r²SCAN gives MnP-type platinum monogermanide (Pnma) (ε_biax = -1.5% in the (100) plane) a lowest zone-center optical phonon frequency (negative if imaginary) of 41.07 cm⁻¹.
PBEsol gives MoNi (Pmma) (on the lattice of MoIr) a lowest zone-center optical phonon frequency (negative if imaginary) of 51.99 cm⁻¹.
MACE-MPA-0 (machine-learned potential) gives fluorite-type nickel disilicide (ε_biax = +2.25% in the (110) plane) a lowest zone-center optical phonon frequency (negative if imaginary) of 238.2 cm⁻¹.
EAM (force field) predicts that AlPt₃ (Fm-3m) (constrained to the Cu₃Al lattice) has a lowest zone-center optical phonon frequency (negative if imaginary) of 122.4 cm⁻¹.
rVV10 predicts that hafnium nitride iodide (HfNI) (P4/nmm) (constrained to the ThNI lattice) has a lowest zone-center optical phonon frequency (negative if imaginary) of -66.30 cm⁻¹.
HSE06 gives CdZnBe₂S₄ (Pc) a lowest zone-center optical phonon frequency (negative if imaginary) of 69.02 cm⁻¹.
r²SCAN predicts that In2AlSb3 (Cm) has a lowest zone-center optical phonon frequency (negative if imaginary) of 39.52 cm⁻¹.
N12 predicts that arsenopyrite-type FeAsTe (uniaxial strain ε = -2% along [010]) has a lowest zone-center optical phonon frequency (negative if imaginary) of 100.8 cm⁻¹.
PBEsol predicts that MgSbO₃ (R-3) has a lowest zone-center optical phonon frequency (negative if imaginary) of 121.0 cm⁻¹, a mean electronic dielectric constant ε∞ of 5.368, a n_avg (long-wavelength limit, mean over directions) of 2.317 and a ne − no of -0.084.
PBEsol gives MnV₃ (P4/mmm) a lowest zone-center optical phonon frequency (negative if imaginary) of 187.8 cm⁻¹.
PET-MAD-S 1.6 (machine-learned potential) predicts that AlIn₃AsSb₃ (Amm2) has a lowest zone-center optical phonon frequency (negative if imaginary) of 32.62 cm⁻¹.
PET-OMAD-S (machine-learned potential) predicts that Al₂Ga₃N₄P (R3m) (ε_biax = +1% in the (10-10) plane) has a lowest zone-center optical phonon frequency (negative if imaginary) of 70.73 cm⁻¹.